Computed values

TS3 (aqueous Ge–Si cleavage by NH2O⁻, Ge(OH)3-SiH3 cluster model of SiGe), 3 further explicit waters, etchant at 1 mol/L, associative path; at this point: H transfer by B3LYP-D4/C-PCM -> length of the Ge–Si bond to the leaving group 4.228 angstrom, imaginary frequency magnitude 999 cm⁻¹